amorphous InZnO_x (In/Zn = 1/5), Zn atom (bonded to 4 O; 3.59 Å from the defect) at interstitial H (charge -1; as a hydroxyl; nearest metals Zn at 2.5 Å, Zn at 2.5 Å, Zn at 2.5 Å, Zn at 2.6 Å and Zn at 3.1 Å) by DFT-r2SCAN (remark: not checked against measurements; a learned potential made the glass; it may ionize in a larger cell; metals trap two of the electrons, and in HSE06 such forms are almost never as stable as charge +1; without the cell's charged background, about 0.2 eV higher per unit of positive charge; with the core hole its sign may differ) -> initial-state Zn 1s binding-energy shift (relative to its element's mean in the defect-free film) -0.28 eV, initial-state Zn 1s binding-energy shift (relative to the same atom without the defect) -0.17 eV